Calculated properties

A defect pair of a substitutional zinc atom and a carbon interstitial defect in diamond cubic Si (charge -1, spin 1/2, about C2v symmetry, nucleus: Si with 4 Si at 2.36 to 2.37 Å, 4.99 Å from the atom with the most spin, mean of 4 alike) was studied in DFT-HSE06 (remark: a lower, rearranged state exists), where its spin-up minus spin-down electron count in the atom's Voronoi cell equals 0.002 electrons and its s-projected spin magnetization within the atom's PAW sphere equals 0.001 electrons.
Within r2SCAN on HSE06 geometries, P on Si's site next to interstitial O in beta-Si3N4 (P63/m) (charge 0, spin 1/2, about Cs symmetry, nucleus: P with 1 O at 1.49 Å and 3 N at 1.66 to 1.69 Å, part of the defect, 3.0 Å from the atom with the most spin) is found to have a spin-up minus spin-down electron count in the atom's Voronoi cell of -0.001 electrons.